{"formula": "(1 0 0) orthorhombic Al3Zr2 surface", "sg": "Fdd2", "case": "11.9 Å thick layer", "xc": "PBEsol", "surface formation energy [J/m2]": 1.93}
{"formula": "GdFe2B2", "sg": "I4/mmm", "xc": "rev-vdW-DF2+U+SOC", "electronic DOS in a window of about ±0.2 eV centered on the Fermi energy [states/eV per atom]": 0.824, "largest on-site spin moment [μ_B]": 6.863, "maximum on-site orbital magnetic moment (absolute value) [μ_B]": 0.028}
{"formula": "monoclinic Hg6TeSSe4", "sg": "Cm", "xc": "SOGGA", "atomic volume [Å³ per atom]": 28.9}
{"formula": "C14 TiCr2", "sg": "P63/mmc", "case": "(10-10) surface, 4.2 Å film", "xc": "PBEsol", "calculated energy gap [eV]": 0.00}